First-principles data

With ωB97M-V//ωB97X-D3(BJ), we obtain for gaseous Ir(PH2)F5 (remark: spin-contaminated; a ground state's spin is unsure; a species has a lower, rearranged form; strong spin-orbit coupling is left out) an energy of the quartet relative to the doublet of 3.8 kJ/mol.